| Compound | Symmetry | Case | Theory | Remark | Result |
|---|---|---|---|---|---|
| NiCuAl2 | P4/mmm | Pt at the Ni position, 25% Pt doping | AM05 | - | DOS near EF (about ±0.4 eV) 0.255 states/eV per atom |
| beta-Si3N4 | - | neutral missing Si atom, calculated in a cell of 42 atoms | DFT (PBE) | doubtful: the moment doesn't fit the electron count, so bands are partly filled on this k-mesh | total magnetic moment per cell 3.78 Bohr magnetons; highest spin magnetic moment among all atomic sites 0.664 Bohr magnetons |